formula; system; theory; remark; result
a-InGaZnO (In:Ga:Zn = 2:1:1); "Ga atom (with a share of the trapped electrons; neighbours O at 1.84, 1.87 and 1.93 Å; nearest metal In at 2.81 Å; 1.62 Å from the defect) at an O vacancy (charge 0; the missing O was bonded to 2 In and 1 Ga; nearest metals Ga at 1.6 Å, In at 1.9 Å, In at 2.6 Å, Zn at 2.7 Å and Zn at 2.9 Å)"; r2SCAN ΔSCF; "not checked against measurements; a learned potential made the glass"; Ga 2p XPS binding energy shift vs. the mean over Ga atoms in the defect-free film -0.49 eV
a-InGaZnO (In:Ga:Zn = 1:1:2); "Ga atom (neighbours O at 1.82, 1.83 and 1.85 Å; H at 1.67 Å; nearest metal Zn at 2.97 Å; 1.67 Å from the defect) at an O vacancy holding one H (charge -1; as H on metal; the missing O was bonded to 1 Ga and 2 Zn; nearest metals Ga at 1.8 Å, Zn at 2.0 Å, Zn at 2.6 Å, Zn at 3.2 Å and Zn at 3.7 Å)"; HSE06 ΔSCF on r2SCAN geometries; "not checked against measurements; a learned potential made the glass; it may ionize in a larger cell; metals trap two of the electrons, and in HSE06 such forms are almost never as stable as charge +1; includes a lasting rearrangement of the glass; without the cell's charged background, about 0.2 eV higher per unit of positive charge"; Ga 2p XPS binding energy shift vs. the mean over Ga atoms in the defect-free film 0.39 eV
amorphous InGaZnO4 cooled from the melt at 270 K/ps; "Ga atom (neighbours O at 1.87, 1.90, 1.94 and 2.04 Å; H at 1.70 Å; nearest metal Ga at 3.04 Å; 1.7 Å from the defect) at an O vacancy holding two H (charge 0; as two H on metals; the missing O was bonded to 2 In and 2 Ga; nearest metals Ga at 1.8 Å, In at 2.1 Å, Ga at 2.4 Å, In at 2.5 Å and In at 3.6 Å)"; r2SCAN ΔSCF; "not checked against measurements; a learned potential made the glass"; Ga 2p XPS binding energy shift vs. the mean over Ga atoms in the defect-free film 0.24 eV
a-InGaZnO (In:Ga:Zn = 2:1:2); "Ga atom (neighbours O at 1.86, 1.89 and 1.90 Å; H at 1.60 Å; nearest metal Ga at 2.99 Å; 1.6 Å from the defect) at interstitial H (charge -1; as H on metal; nearest metals Ga at 1.6 Å, Ga at 2.1 Å, Zn at 2.9 Å, Ga at 3.2 Å and Ga at 3.2 Å)"; r2SCAN ΔSCF; "not checked against measurements; a learned potential made the glass; usually not the lowest form at this charge; without the cell's charged background, about 0.2 eV higher per unit of positive charge"; Ga 2p XPS binding energy shift vs. the mean over Ga atoms in the defect-free film -0.05 eV
a-InGaO (In:Ga = 3:1); "Ga atom (neighbours O at 1.80, 1.83, 1.86 and 2.10 Å; nearest metal In at 2.92 Å; 3.09 Å from the defect) at an O vacancy (charge +2; the missing O was bonded to 2 In and 1 Ga; nearest metals In at 2.5 Å, In at 2.6 Å, Ga at 2.9 Å, Ga at 3.1 Å and In at 3.5 Å)"; r2SCAN ΔSCF; "not checked against measurements; a learned potential made the glass; without the cell's charged background, about 0.2 eV higher per unit of positive charge"; Ga 2p XPS binding energy shift vs. the mean over Ga atoms in the defect-free film 0.29 eV
SiO2 on polar-face GaN; "Ga atom (bonded to 1 H at 1.88 Å and 4 N at 1.97 to 2.00 Å; bonded to the added H; 4.0 Å into the GaN from the interface at the N face (000-1) of GaN) at interstitial H (charge -1; 4.6 Å into the GaN from the interface at the N face (000-1) of GaN) in a stack"; HSE06 ΔSCF; "atoms' shifts narrowly missed their lab check; one small model of the interface"; E_B(Ga 2p) − ⟨E_B⟩(Ga 2p inside defect-free GaN) -0.60 eV
non-crystalline Ga2O3; "Ga atom (neighbours O at 1.90, 1.93, 1.99, 2.04, 2.07 and 2.20 Å; nearest metal Ga at 2.80 Å), sample 4, generated by quenching, no defect introduced"; HSE06 ΔSCF on r2SCAN geometries; "not checked against measurements; a learned potential made the glass"; Ga 2p XPS binding energy shift vs. the mean over Ga atoms in the defect-free film -0.10 eV
amorphous In-Ga-Zn oxide (In:Ga:Zn = 1:3:6); "Ga atom (neighbours O at 1.85, 1.91 and 1.91 Å; H at 1.60 Å; nearest metal Zn at 2.84 Å; 1.6 Å from the defect) at an O vacancy holding one H (charge +1; as H on metal; the missing O was bonded to 1 Ga and 3 Zn; nearest metals Ga at 1.7 Å, Zn at 2.1 Å, Zn at 2.4 Å, Zn at 2.8 Å and Zn at 3.3 Å)"; LAK ΔSCF on r2SCAN geometries; "not checked against measurements; a learned potential made the glass; without the cell's charged background, about 0.2 eV higher per unit of positive charge"; Ga 2p XPS binding energy shift vs. the mean over Ga atoms in the defect-free film 0.45 eV
gallium mononitride (GaN); gallium–nitrogen divacancy, charge -2, atom: Ga with 3 N at 1.96 to 1.99 Å, 1.8 Å from the defect; HSE06 ΔSCF on r2SCAN geometries; such values missed their lab check, which had only other elements; ΔBE(Ga 2p) vs. defect-free bulk -0.44 eV
a-GaZnO (Ga:Zn = 1:1); "Ga atom (neighbours O at 1.81, 1.83, 1.86 and 1.98 Å; nearest metal Zn at 2.98 Å; 2.7 Å from the defect) at interstitial H (charge +1; as a hydroxyl; nearest metals Zn at 2.4 Å, Zn at 2.4 Å, Zn at 2.5 Å, Ga at 2.6 Å and Ga at 2.7 Å)"; HSE06 ΔSCF on r2SCAN geometries; "not checked against measurements; a learned potential made the glass; includes a lasting rearrangement of the glass; without the cell's charged background, about 0.2 eV higher per unit of positive charge"; Ga 2p XPS binding energy shift vs. the mean over Ga atoms in the defect-free film 0.15 eV
a-InGaZnO (In:Ga:Zn = 3:1:2); "Ga atom (with a share of the trapped electrons; neighbours O at 1.85, 1.88 and 1.91 Å; nearest metal Zn at 2.72 Å; 1.71 Å from the defect) at an O vacancy (charge 0; the missing O was bonded to 1 In, 1 Ga and 2 Zn; nearest metals Ga at 1.7 Å, Zn at 1.8 Å, Zn at 1.9 Å, In at 2.6 Å and Ga at 3.3 Å)"; LAK ΔSCF on r2SCAN geometries; "not checked against measurements; a learned potential made the glass"; Ga 2p XPS binding energy shift vs. the mean over Ga atoms in the defect-free film -0.14 eV
Al2O3 on the cation-terminated In0.5Ga0.5As(001) surface; "Ga atom (bonded to 1 O at 1.80 Å and 2 As at 2.42 to 2.50 Å; 0.0 Å from the defect's centre; 0.9 Å into the In0.5Ga0.5As from the interface) at a Ga dangling bond (backed by two As and one O) (charge +1; 0.9 Å into the In0.5Ga0.5As from the interface) in a stack"; r2SCAN ΔSCF on HSE06 geometries; "atoms' shifts narrowly missed their lab check; one small model of the interface; the alloy is an ordered stand-in"; E_B(Ga 2p) − ⟨E_B⟩(Ga 2p inside defect-free In0.5Ga0.5As) 0.74 eV